First-principles data

rev-vdW-DF2 gives solid Cr(C5H7O3)3 (C5H7O3 has SMILES COC(=O)C=C(C)[O-]) (molecular solid, P$\bar{1}$, 2 f.u. per primitive cell, assumed isostructural with the aluminum analogue) (remark: this method missed its lab check on differences between like compounds) a change in zero-point energy on sublimation of -5.9 kJ/mol.

rev-vdW-DF2 gives the sublimation Al2(C7H17N2O)2(Me)4(s) → Al2(C7H17N2O)2(Me)4(g) (C7H17N2O has SMILES CN(C)CC([O-])CN(C)C) (molecular crystal, space group P$\bar{1}$, Z = 1 per primitive cell, hypothetical packing taken from the In analogue, ordered model of a disordered crystal) (remark: this method missed its lab check on differences between like compounds) a change in zero-point energy on sublimation of -2.0 kJ/mol.